amorphous InGaZnO4 (cooled at 270 K/ps), O atom (bonded to 2 In and 1 Ga; 3.90 Å from the defect) at an O vacancy holding one H (charge +1; as H on metal; the missing O was bonded to 1 In and 2 Zn; nearest metals Zn at 1.8 Å, In at 2.2 Å, Zn at 2.3 Å, In at 2.8 Å and Ga at 3.1 Å) / HSE06 on r2SCAN geometries (remark: such values missed their lab check; a learned potential made the glass; includes a lasting rearrangement of the glass) / ¹⁷O quadrupolar coupling constant C_Q 4.04 MHz